amorphous In-Ga oxide (In:Ga = 2:1), O atom (bonded to 3 In and 1 Ga; 2.69 Å from the defect) at an O vacancy (charge +2; the missing O was bonded to 1 In and 2 Ga; nearest metals Ga at 2.3 Å, Ga at 2.4 Å, In at 2.4 Å, Ga at 3.1 Å and Ga at 3.1 Å)
functional: r2SCAN
remark: not checked against measurements; a learned potential made the glass; the structure isn't a minimum in HSE06; includes a lasting rearrangement of the glass; without the cell's charged background, about 0.2 eV higher per unit of positive charge; with the core hole its sign may differ
initial-state O 1s core-level binding energy shift relative to the O average in the defect-free film: 0.26 eV
O 1s binding energy shift without final-state effects, relative to the same atom in the absence of the defect: 0.02 eV

cubic cobalt disilicide [#225], freestanding 0.61-nm-thick (111)-oriented thin film, 6 atomic layers, both faces Si-terminated and cut 0.77 Å above the next Co layer, with 8.2 N atoms/nm² adsorbed in an ordered layer on the top face, 300 K, current along [10-1]
functional: RPBE on rescaled r²SCAN geometries
remark: not checked against measurements
ballistic conductance per unit width for a Fermi level shift of -0.2 eV: 5.77 G₀/nm
ballistic conductance per unit width for a Fermi level shift of -0.1 eV: 5.43 G₀/nm
ballistic conductance per unit width for a Fermi level shift of +0.1 eV: 4.59 G₀/nm
ballistic conductance per unit width for a Fermi level shift of +0.2 eV: 3.82 G₀/nm

the aqueous oxidation of the Ge-Ge bond of GeH2(GeH3)-GeH3 (a cluster model of germanium) by H2O2 with HF, 3 further explicit waters, etchant at 1 mol/L, its parts already together, one-step oxidation
functional: PBE0-D3(BJ)/SMD//B3LYP-D4
remark: this method missed its lab check; the change with temperature is unreliable; B3LYP-D4 and ωB97M-V disagree, so the saddle may be misplaced; ωB97M-V's barriers for Ge and SiGe are far above those from measured etch rates
base-10 logarithm of the per-bond Eyring rate in s⁻¹ at 80 °C and a pre-associated etchant concentration of 1 mol L⁻¹: -10.2

O vacancy in the vicinity of the a-InGa<sub>3</sub>Zn<sub>2</sub>O<sub>8</sub>/a-Al<sub>2</sub>O<sub>3</sub> interface, 5.2 Å into the amorphous Al2O3 from interface 1, at a site bonded to 4 Al, Fermi level at the VBM of amorphous InGa3Zn2O8, against O2 molecules
functional: HISS
remark: one site in one model; a lower structure may be missing; not checked against measurements
formation energy of the defect with charge q = +2: -1.71 eV

amorphous 5:1:6 indium-gallium-zinc oxide, Zn atom (bonded to 4 O; 3.30 Å from the defect) at an O vacancy (charge 0; the missing O was bonded to 3 In and 1 Zn; nearest metals In at 1.5 Å, Zn at 1.8 Å, In at 2.3 Å, In at 2.9 Å and Zn at 3.3 Å)
functional: r2SCAN
remark: not checked against measurements; a learned potential made the glass; with the core hole its sign may differ
initial-state Zn 1s core-level binding energy shift relative to the Zn average in the defect-free film: -0.16 eV
Zn 1s binding energy shift without final-state effects, relative to the same atom in the absence of the defect: 0.09 eV

anatase-phase TiO<sub>2</sub>, (001) film clamped to the lattice of SrVO3, space group I41/amd, the ideal anatase cell's axes a ≤ b
functional: r²SCAN+rVV10
remark: not checked against measurements
a-axis length: 3.818 Å
unit-cell edge length b: 3.818 Å
unit cell parameter c: 9.375 Å
formula unit volume V<sub>fu</sub>: 34.17 Å^3

the reaction RhH(PF3)4(g) + 9/4 O2(g) → Rh(s) + 4 POF3(g) + 1/2 H2O(g)
functional: ωB97M(2) with measured sublimation enthalpies
remark: the same calculation in ωB97M-V missed its lab check
ΔH_298K for the reaction: -10.94 eV

amorphous indium-zinc oxide (2:1 In:Zn), O atom (bonded to 3 In and 1 Zn; 2.86 Å from the defect) at interstitial H (charge -1; as H on metal; nearest metals Zn at 1.6 Å, Zn at 1.7 Å, In at 3.0 Å, Zn at 3.3 Å and In at 3.4 Å)
functional: HSE06 on r²SCAN geometries
remark: such values missed their lab check; a learned potential made the glass; usually not the lowest form at this charge
¹⁷O C_Q: -1.24 MHz